r2SCAN run on Y at the Σ5 (310)[001] symmetric tilt grain boundary in fcc Cu, one solute atom per 0.81 nm² (remark: only its sign was checked against measurements) finished: Rice-Wang change in the work of separation per solute atom (negative if embrittling) (solute at its most stable site on either fracture surface) = 0.25 eV, change in the work of separation per area (solute at its most stable site on either fracture surface) = 0.05 J/m²
RPBE run on N at the Σ13 symmetric tilt grain boundary of bcc W with boundary plane (510) and tilt axis [001], one solute atom per 0.77 nm² (remark: only its sign in r2SCAN was checked against measurements) finished: Rice-Wang change in the work of separation per solute atom (negative if embrittling) (solute left where the cleavage finds it) = -1.26 eV
PBEsol run on hcp Ru (213̄1) twin boundary, S segregant, one solute atom per 0.93 nm² (remark: only its sign in r2SCAN was checked against measurements) finished: Rice-Wang change in the work of separation per solute atom (negative if embrittling) (solute at its most stable site on either fracture surface) = -2.36 eV
RPBE run on Hf at the Σ19 (116)[1-10] symmetric tilt grain boundary in bcc Mo, one solute atom per 0.61 nm² (remark: only its sign in r2SCAN was checked against measurements) finished: Rice-Wang change in the work of separation per solute atom (negative if embrittling) (solute at its most stable site on either fracture surface) = 0.36 eV